DFT results

InAuSb2 [P-4m2]
functional: SCAN
average volume per atom: 31.2 Å3/atom

CGeSn2 [#156]
functional: PET-OMat-S (machine-learned potential)
B0: 62 GPa